First-principles data

crystal, space group, system, method, remark, site-projected net spin of p character (PAW sphere) [electrons]
HfO2, Pca21, "N on O's site next to N on O's site, charge -1, spin 1/2, on the O site with 3 Hf at a mean 2.10 Å and the O site with 4 Hf at a mean 2.18 Å, about C1 symmetry, nucleus: N with 3 Hf at 2.10 to 2.17 Å, part of the defect and with the most spin", hybrid DFT (HSE06), this charge is never the stable one; the electron may be partly the host's own, 0.510
sapphire (Al2O3), -, "pair made of germanium on the aluminum site and magnesium on the aluminum site, charge -1, spin 1/2, about C3 symmetry, nucleus: O with 4 Al at 1.83 to 2.00 Å, 4.22 Å from the atom with the most spin, mean of 3 alike", hybrid DFT (HSE06), this charge is never the stable one, 0.003